Calculated properties

Crystal  Space group  Theory  Formation energy [eV/atom]
orthorhombic NbNI  Pmmn  r2SCAN+D3  -0.92